First-principles data

Crystal	System	Functional	Remark	q(E_F = E_VBM), a-ZrO2 [e]	Thermodynamically stable charge state for E_F at the a-ZrO2 CBM [e]
oxygen-vacancy–nitrogen complex near the interface of an amorphous ZrO2 film on amorphous Al2O3	0.1 Å into the amorphous Al2O3 from interface 1	TASK	one site in one model; shallow levels aren't counted; the defect moves or rebonds away from this site; includes a wider rearrangement of the stack; a more oxidized form may be more stable; its depth differs with its charge	5	-1
interstitial O near the interface of amorphous ZrO2 on amorphous SiO2	0.8 Å into the amorphous ZrO2 from interface 1, bonded to 2 O at charge +2, bonded to 3 Zr at charge -2	HISS	one site in one model; shallow levels aren't counted; the defect moves or rebonds away from this site; its depth differs with its charge	2	-2